Simulation summary

When interstitial Sn in organosilicate glass (SiCOH) with a CH3/Si ratio of 2/3 (in the 0 charge state, mean over the most stable site of each cell) is calculated with PBEsol on r2SCAN geometries (remark: not checked against measurements; the glass is a bond-switching model), the E<sub>sol</sub> (ref. bulk Sn) is 2.31 eV and the E<sub>sol</sub> vs. isolated Sn atom is -1.26 eV.

When interstitial Ru in amorphous HfAl<sub>2</sub>O<sub>5</sub> (charge state +4, E<sub>F</sub> at midgap, averaged over the lowest-energy site of each cell) is calculated with DD-PBE0 on r2SCAN geometries (remark: not checked against measurements; a learned potential made the glass; the glass settled further in some cells), the E<sub>sol</sub> vs. isolated Ru atom is -1.21 eV.

We ran PBEsol on r2SCAN geometries on substitutional Si on the Ti site in TiC [Fm-3m] (remark: not checked against measurements) and found that its E<sub>sol</sub>(Si), μ_Si = E<sub>bulk</sub>(Si), μ_Ti = E<sub>bulk</sub>(Ti) is 4.12 eV.

When one H2O molecule in a-SiOₓ (x = 1.5, Si<sub>44</sub>O<sub>66</sub> model) (lowest-energy site in one cell, centered 2.79 Å from the nearest atom of the pristine glass, shortest contact H–O 2.07 Å) is calculated with rev-vdW-DF2 on r2SCAN+rVV10 geometries (remark: not checked against measurements; the glass is a bond-switching model), the ΔE<sub>sol</sub> (free gas → dissolved state, negative if exothermic) is -0.57 eV.

We ran rev-vdW-DF2 on r2SCAN+rVV10 geometries on one Ne atom in amorphous Si4O5N2 (at one cell's lowest site, centred 3.2 Å from the nearest atom of the undisturbed glass, closest contact Ne to O 3.20 Å) (remark: not checked against measurements; a learned potential made the glass) and found that its ΔE<sub>sol</sub> (free gas → dissolved state, negative if exothermic) is -0.12 eV.

When N bound to the Sc vacancy in Al<sub>3</sub>Sc [Pm-3m] (N adjacent to 4 Al and 1 Sc, including the cost of creating the vacancy, NH<sub>3</sub> as N source with H<sub>2</sub> as by-product, elemental reservoir for the removed Sc) is calculated with RPBE on rescaled r2SCAN geometries (remark: not checked against measurements), the solution energy without ZPE correction is 2.65 eV and the ΔE<sub>sol</sub> (with r2SCAN ZPE correction) is 2.23 eV.

When one H2 molecule in hydrogenated amorphous carbon (a-C:H) with 36% H (modelled as C96H54) (at one cell's lowest site, centred 2.67 Å from the nearest atom of the undisturbed glass, closest contact H to H 2.69 Å) is calculated with rev-vdW-DF2 on r2SCAN+rVV10 geometries (remark: not checked against measurements; the glass is a bond-switching model), the ΔE<sub>sol</sub> (free gas → dissolved state, negative if exothermic) is -0.18 eV.

When one triplet O2 molecule in porous organosilicate glass (SiCOH) with two methyl groups to three Si (modelled as Si27C18O45H54) (at one cell's lowest site, centred 2.89 Å from the nearest atom of the undisturbed glass, closest contact O to H 2.77 Å) is calculated with r2SCAN on r2SCAN+rVV10 geometries (remark: not checked against measurements; the glass is a bond-switching model; the search can miss sites where the gas takes an electron or reacts), the ΔE<sub>sol</sub> (free gas → dissolved state, negative if exothermic) is -0.07 eV.

When one In atom dissolved in the fluorosilicate dielectric (SiOF) with 7% F (charge state +2, E<sub>F</sub> at midgap, averaged over the lowest-energy site of each cell) is calculated with r2SCAN meta-GGA (remark: not checked against measurements; the glass is a bond-switching model), the E<sub>sol</sub> (ref. bulk In) is 3.78 eV and the E<sub>sol</sub> vs. isolated In atom is 1.38 eV.

We ran optB86b-vdW on r2SCAN geometries on Mo at a substitutional site in W [Im-3m] (remark: not checked against measurements) and found that its dissolution energy of Mo, referenced to bulk Mo is -0.01 eV.

When substitutional Zn on the Ta site in TaC [Fm-3m] is calculated with RPBE on r2SCAN geometries (remark: not checked against measurements), the E<sub>sol</sub>(Zn), μ_Zn = E<sub>bulk</sub>(Zn), μ_Ta = E<sub>bulk</sub>(Ta) is 3.51 eV.

We ran r2SCAN meta-GGA on interstitial Br in Mo [Im-3m] (most stable site, Br next to 5 Mo, host Mo displaced off the lattice sites, Br taken from Br2 gas) (remark: not checked against measurements; the small cell strains the interstitial, raising its energy) and found that its solution energy without ZPE correction is 8.63 eV and its heat of solution with zero-point correction is 8.67 eV.